First-principles data

When a C substitutional on N (CN) in Ba4N2FBr [#166] (site fraction 1/8) is calculated with LDA, the net spin moment of the cell is 1 μB and the largest spin moment on one atom is 0.631 μB.
When a Se substitutional on Te (SeTe) (6-fold site) in a sheet of gadolinium tritelluride (site fraction 1/24) is calculated with HISS, the density of states within about 0.4 eV of the Fermi level is 0.160 states/eV per atom, the net spin moment of the cell is 55.83 μB and the largest spin moment on one atom is 7.088 μB.